{"formula": "La5AlS4", "sg": "I4/m", "xc": "r²SCAN+rVV10", "states at the Fermi level [per eV per atom]": 0.39}
{"formula": "osmium beryllium silicide OsBe4Si", "sg": "F-43m, No. 216", "xc": "r2SCAN meta-GGA", "states at the Fermi level [per eV per atom]": 0.004}